| crystal | space group | method | m* (hole polaron) [m₀] |
|---|---|---|---|
| MgCdTe2 | Pmn21 | r2SCAN+rVV10 and r2SCAN | 0.73 |
| CaBi4O9 | P2/c | r2SCAN meta-GGA | 5.9 |